Calculated properties

At the r²SCAN level, Rh2O3(II)-type Al2O3 shows a cell parameter a of 7.018 Å, a unit cell dimension b of 4.798 Å, a cell length c of 4.939 Å, a density of 4.072 g/cm^3 and an avg. NN distance rNN of 1.857 Å. In the lab, Al2O3 (phase not stated) shows a density of 4 g/cm³ (300 K). According to rev-vdW-DF2, Nb2Ag (space group P4/nmm) has a computed energy band gap of 0.00 eV.